Within optB88-vdW, SbNbCl8 (Cmmm, orthorhombic) is found to have a me* of 0.84 m₀.
Pb2ZrTaO6 (P4/mmm, tetragonal) was studied in DFT (r2SCAN), where its mean density of states in a window of roughly ±0.2 eV centred on EF equals 0.392 states/eV per atom.
ordered W0.5Mo0.5Co3 (P-6m2, hexagonal) (under biaxial strain of +1.6% in the (11-20) plane) was studied in DFT (r2SCAN), where its computed band-gap energy equals 0.00 eV.
Within DFT (r2SCAN), TaHfW2N4 (Cm, monoclinic) is found to have a mean density of states in a window of roughly ±0.4 eV centred on EF of 0.254 states/eV per atom and a ΔE relative to the Pmm2 ordered structure (44% unlike pairs) of -4.452 meV/atom.